With r2SCAN+rVV10, we obtain for a C atom (bonded to 2 C and N) of intact adsorbed aniline on adsorbate-free Si(100) with buckled Si-Si dimers in a p(2×2) arrangement (adsorbed at an areal density of 0.85/nm²) a shortest bond length C-C of 1.34 Å, a longest bond length C-C of 1.50 Å, a bond length C-N of 1.47 Å and a height above the adsorbate-free surface's top heavy atom of 1.7 Å.

With r2SCAN+rVV10, we obtain for a C atom (in C7H9Ru; bonded to 3 C and Ru) of the adsorbed product of the step Ru(EtCp)2 → Ru(EtCp)* + EtCp* on Ru(0001)-p(2×2)-O (θ = 1/4, hcp sites) (adsorbed at an areal density of 0.99/nm²) (remark: the product may have lower forms) a shortest bond length C-C of 1.43 Å, a longest bond length C-C of 1.50 Å, a bond length C-Ru of 2.19 Å and a height above the adsorbate-free surface's top heavy atom of 3.0 Å.

Calculations on a C atom (in C12H15HfS; bonded to 3 C and Hf; one of 2 alike) of the adsorbed product of the step O-Hf(MeCp)2(OMe)* + H2S → O-Hf(MeCp)2(SH)* + MeOH (earlier: Hf(MeCp)2Me(OMe) binds at O-H and loses Me as CH4) on α-cristobalite SiO2(101) with 4.9 single silanols per nm² (coverage 0.61 per nm²) with r2SCAN+rVV10 (remark: the product may have lower forms) yield a shortest bond length C-C of 1.41 Å, a longest bond length C-C of 1.49 Å, a bond length C-Hf of 2.54 Å and a height above the adsorbate-free surface's top heavy atom of 2.6 Å.